Calculations on graphite (carbon) (space group P63/mmc) with r2SCAN+rVV10 yield an rms displacement of C along c at 298 K of 0.158 angstrom and a u_rms,⊥c(C, 298 K) of 0.048 angstrom.